According to PBE0, LiCaLaWO6 (Pc) has a calculated minimum direct band gap of 5.70 eV and a ρ of 6.34 g cm⁻³.

According to r2SCAN, the (001) tetragonal SnGe$_{20}$Si$_{11}$ surface (I$\bar{4}$2m) has a VBM depth below vacuum of 4.95 eV.

According to HSE06 with spin-orbit coupling where it matters, at 300 K, AgAlSiSe4 (I-4) has a hole density-of-states effective mass (HSE06) of 3.38 mₑ.

At the r2SCAN level, the (001) orthorhombic TiLi$_{2}$N$_{2}$ surface (Pmma) shows a surface energy of 1.08 J/m2.

According to r2SCAN+rVV10, monoclinic Y$_{2}$O$_{4}$ (C2/m) has a ρ of 5.12 g cm⁻³, a signed distance to the hull of all other phases (positive above) of 36 meV atom⁻¹ and an E$_{coh}$ per atom of 6.61 eV/atom.

According to HSE06, trigonal Er$_{2}$O$_{2}$Se (P$\bar{3}$m1) (remark: 4f levels left out) has a calculated minimum direct band gap of 3.22 eV and a calculated band gap in the presence of spin-orbit coupling of 2.97 eV.

According to r2SCAN, Al4Si3O12 (P-1) has a modulus of rigidity of 131 GPa and a modulus of elasticity of 319 GPa.

According to r2SCAN+U+rVV10, TiSiP2TeO12 (P-1) has a B$_{0}$ of 62 GPa.